Computed values

* cubic RbCsHgTe (F-43m): PBEsol frequency of the lowest Γ-point optical mode (negative values denote imaginary frequencies) 31.16 cm⁻¹, ⟨ε_∞⟩ 6.590, directionally averaged long-wavelength refractive index 2.567, n_e − n_o 0.000
* Cd2Zn3Se3Te2 (R3m), +1% biaxial strain in the (11-20) plane: PBEsol frequency of the lowest Γ-point optical mode (negative values denote imaginary frequencies) 25.48 cm⁻¹
* Lu6TeO12 (R-3): SevenNet-l3i5 (machine-learned potential) frequency of the lowest Γ-point optical mode (negative values denote imaginary frequencies) 84.32 cm⁻¹
* hexagonal Na2AgAuSe2 (P-6m2), on the lattice of Na2AgAuTe2: r2SCAN frequency of the lowest Γ-point optical mode (negative values denote imaginary frequencies) -80.54 cm⁻¹